First-principles data

Formula & Space group & System & Functional & Remark & Result \\
\hline
monoclinic Ba₂BiTaO₆ & - & -4.5% axial strain along [010] at fixed cross-section & HSE06 & doubtful & directionally averaged hole effective mass (harmonic mean) 0.398 m_e \\
HfTa₂Fe₃ & P4/mmm & - & r2SCAN & - & volume 14.7 Å³/atom \\
SrCr₂V₂O₈ & P1 & - & r2SCAN & - & net magnetic moment μ 0.61 μ_B/atom \\
RuNb₃ & P2₁/m & keeping the RuMo₃ lattice & r2SCAN+rVV10 & - & electronic DOS in a window of about ±0.2 eV centered on the Fermi energy 1.034 states/eV per atom \\
CoFe₃N₄ & Fmm2 & - & r2SCAN & - & electronic DOS in a window of about ±0.4 eV centered on the Fermi energy 0.530 states/eV per atom; total-energy difference E − E(ordered Pc) -0.028 meV/atom \\
NiAs-type ZrTe & P63/mmc & - & r2SCAN & doubtful & avg. Fermi velocity v_F 3.275 10⁵ m/s \\
Mo₂VS₄Se₂ & P3m1 & - & sX-LDA & - & net magnetic moment μ 0.11 μ_B/atom \\
ZnGa₂GeO₆ & P4/mmm & - & MACE-MPA-0 (machine-learned potential) & - & E_f -0.91 eV per atom \\
Cs₂MoI₆ & P-3m1 & - & SevenNet-0 (machine-learned potential) & - & second-order elastic constant C44 1.14 GPa; isotropic Poisson ratio (VRH) 0.347; v_L (polycrystal) 1.532 km/s; aggregate shear-wave velocity V_S 0.741 km/s; Debye temperature from elastic constants 68.12 K \\
FeCo₃Al₂ & P4/mmm & - & MACE-MPA-0 (machine-learned potential) & - & bulk modulus 187 GPa \\
InTlCl6 & R-3 & - & r2SCAN+rVV10 & doubtful & directionally averaged hole effective mass (harmonic mean) 1.296 m_e \\
Cr3FeCo4 & I4/mmm & - & LDA (VWN) & doubtful & electronic DOS in a window of about ±0.4 eV centered on the Fermi energy 1.223 states/eV per atom; near-E_F spin polarization -0.52 %; max. atomic spin moment m_s 1.357 μ_B \\
HfWSi₂C₄ & P3m1 & ordered, space group P3m1, 10% unlike pairs & r2SCAN & - & electronic DOS in a window of about ±0.4 eV centered on the Fermi energy 0.249 states/eV per atom; E − E(P3m1 order, 20% unlike pairs) -23.84 meV/atom \\
CuIn₂BiSe₂ & I-4m2 & - & LDA & doubtful: it includes the strain energy of another functional's geometry & E_f -0.17 eV per atom \\
RuPtGe₂Si₂ & R-3m & - & SevenNet-l3i5 (machine-learned potential) & - & E_f -0.30 eV per atom \\
ScAuGa & P-62m & - & PET-OMAD-S (machine-learned potential) & - & Debye temperature from elastic constants 284.1 K \\